crystal  space group  case  functional  remark  result
NiSe  R-3m, rhombohedral  -  PBEsol+DMFT  -  maximum PM-phase persistent d-shell moment 0.091 μB; max. instantaneous d moment 1.069 μB; quasiparticle mass enhancement 1.343
Si2GeSn(100)  Ama2, orthorhombic  12.1 Å film, hydrogen-capped  r²SCAN  -  EA 3.64 eV
Y2InSn2  P4/mbm  (100) surface, 3.9 Å film  LDA  doubtful: it includes the strain energy of another functional's geometry  surface energy σ 1.06 J m⁻²
HfSe  I4_1md, tetragonal  P-on-Se substitution, 1 in 18  r²SCAN  -  substitutional energy -0.25 eV
Sc4BiTe3  I4/mmm, tetragonal  -  SCAN  doubtful: it includes the strain energy of another functional's geometry  formation energy -1.12 eV/atom
CaPt4Ag  F-43m, cubic  neutral H interstitial, 24-atom cell, from the pure elements  PET-OMat-S (machine-learned potential)  -  energy of formation 0.15 eV
Pd7In3  C2/m, monoclinic  -  PBEsol  -  volume per atom 15.9 A^3/atom
MnPt3Sb8  R-3  (0001) surface, 3.7 Å film  HSE06  not the ground state; doubtful  density of states N(E) averaged over approximately E_F ± 0.2 eV 0.268 states/eV per atom
CaY2HfAs4  P2/m, monoclinic  vanadium-on-Hf substitution, 1 in 4  vdW-DF2  -  density of states N(E) averaged over approximately E_F ± 0.4 eV 0.241 states/eV per atom; spin polarization around the Fermi energy 32.16 %; net spin magnetic moment per cell 1.507 μB; maximum local spin moment 1.652 μB
Ir2Cu3Al5  C2/m, monoclinic  neutral Al-on-Ir antisite defect, 30-atom cell, from the pure elements  PBEsol  -  energy of formation 1.52 eV
FrAt  Pm-3m, cubic  -  PBEsol  -  volume per atom 51.0 A^3/atom
Ti5Zn4Al(110)  P4/mmm, tetragonal  5.9 Å film  HSE06  -  computed VBM–CBM gap 0.00 eV
Ca6TiO8  Fm-3m  neutral O vacancy (6-fold site), 30-atom cell  WC  -  computed max. energy gap near E_F 2.558 eV; computed HOMO-LUMO energy gap ΔE_HL 0.480 eV
La2CoAl8  P4/mmm, tetragonal  neutral Al-on-La antisite defect, 33-atom cell  vdW-DF-cx  -  density of states N(E) averaged over approximately E_F ± 0.4 eV 0.414 states/eV per atom
VMoAs4(010)  Cm, monoclinic  8.2 Å film  HSE06  doubtful: it includes the strain energy of another functional's geometry  surface energy σ 1.53 J m⁻²
GaAl3As4  P3m1, trigonal  neutral Ga-on-As antisite defect (site 4 of 4), 32-atom cell, from the pure elements  PBEsol  doubtful  energy of formation 2.59 eV